Computed values

Calculations on F on O's site next to a vacancy of Si in α-quartz SiO2 (space group P3221) (charge -2, spin 1/2, about C1 symmetry, nucleus: O with 1 Si at 1.60 Å, with the most spin) with r²SCAN on HSE06 geometries (remark: HSE06, which gave the structure, may spread the hole too far) yield a quadrupole coupling eQVzz/h of ¹⁷O of -9.52 MHz and a net spin on the atom (in its Voronoi cell) of 0.615 electrons.
With r²SCAN on HSE06 geometries, we obtain for a vacancy of Hf in monoclinic HfO2 (space group P21/c) (charge -3, spin 1/2, about C1 symmetry, nucleus: O with 2 Hf at 1.91 to 1.95 Å, 2.85 Å from the atom with the most spin) (remark: this charge is never the stable one) a quadrupole coupling eQVzz/h of ¹⁷O of 1.34 MHz and a net spin on the atom (in its Voronoi cell) of 0.018 electrons.